compound  symmetry  functional  remark  Pugh's ratio B/G  speed of sound (longitudinal) [km/s]  transverse wave speed c_T [km/s]  average speed of sound [km/s]  θ_Debye [K]  κ_L,min [W m⁻¹ K⁻¹]
Ta2PdAl3  No. 194  r2SCAN  metallic, and in good metals electrons carry most of the heat  1.56  5.83  3.43  3.80  455  1.1
DyAlO3  Pnma  r2SCAN  -  1.68  7.01  4.04  4.48  617  1.8